Calculated properties

Compound  Space group  Case  Theory  Average displacement of first-nearest-neighbor atoms away from the defect site [Å]  Maximum host-atom displacement Δr_max [Å]
MgAgF4  P21/c  neutral Mg vacancy, 24-atom cell  r2SCAN meta-GGA  0.222  0.710
YPd9In2  P4/mmm  neutral In vacancy, simulation box of 24 atoms  r2SCAN meta-GGA  -0.037  0.090
InGaPSb  I212121  neutral Ga-on-Sb antisite, 32-atom cell  r2SCAN meta-GGA  -0.121  0.144
Co2PtNi  P4/mmm  neutral antisite Co on the Ni sublattice, simulation box of 32 atoms  DFT (PBEsol)  -0.005  0.009
Sc10Sn3Sb3  P-62m  neutral antisite Sc on the Sn sublattice, simulation box of 32 atoms  r2SCAN meta-GGA  -0.008  0.258
HfSnPt2Se8  C2/m  neutral Se vacancy (site 2 of 4), simulation box of 24 atoms  r²SCAN+rVV10  -0.183  1.150
HfNi2Si2  P4/nmm  neutral Ni vacancy (5-fold site), simulation box of 40 atoms  r2SCAN meta-GGA  -0.091  0.095
Cr2ZnC  P63/mmc  neutral Zn vacancy, 32-atom cell  r2SCAN meta-GGA  -0.006  0.056
CsRbK2Cl4  P2/m  neutral Cs vacancy, simulation box of 32 atoms  r2SCAN meta-GGA  0.122  0.161
AlB3P4  R3m  neutral B vacancy (site 2 of 3), simulation box of 32 atoms  r2SCAN meta-GGA  0.046  0.084
Ir2CoAl3  P4/mmm  neutral Ir vacancy, simulation box of 24 atoms  r2SCAN meta-GGA  -0.027  0.053
SrI4  P-1  neutral Sr vacancy, simulation box of 30 atoms  DFT (PBEsol)  -0.135  1.170
Mo3VS5Se3  Pm  neutral Se vacancy (site 1 of 3), simulation box of 24 atoms  r²SCAN+D3(BJ)  -0.035  0.050
Fe8Ga  I4/mmm  neutral Fe vacancy (8-fold site), simulation box of 27 atoms  r2SCAN meta-GGA  -0.100  0.114
BaMg4In8  C2/m  neutral Mg vacancy, simulation box of 26 atoms  r2SCAN meta-GGA  -0.084  0.178
Ni2Au3CuSn6  P-3m1  neutral antisite Cu on the Au sublattice (next to 1 Cu, 1 Ni and 6 Sn), simulation box of 36 atoms  r2SCAN meta-GGA  -0.077  0.088
K2YScTe4  P2/m  neutral K vacancy (site 2 of 2), simulation box of 32 atoms  r2SCAN meta-GGA  -0.016  0.117
Zr8C3N4  C2/m  neutral C vacancy (site 2 of 2), simulation box of 30 atoms  r2SCAN meta-GGA  0.064  0.070
ZrIrAs  P31m  neutral As vacancy (next to 3 Ir and 6 Zr), simulation box of 27 atoms  r2SCAN meta-GGA  -0.121  0.240
WMo2VTe8  P3m1  neutral Te vacancy (site 4 of 8), simulation box of 36 atoms  r²SCAN+rVV10  0.472  1.736
BaMg4Ge3  P4/mmm  neutral Ge vacancy (5-fold site), simulation box of 32 atoms  r2SCAN meta-GGA  0.000  0.075
CaGaI3  C2/m  neutral Ga vacancy, simulation box of 30 atoms  r2SCAN meta-GGA  0.040  0.208
Mn3AgN  P-4m2  neutral N vacancy, 30-atom cell  r2SCAN meta-GGA  -0.041  0.051
ScZnCrO4  Imma  neutral Sc vacancy, 28-atom cell  r2SCAN meta-GGA  0.131  0.187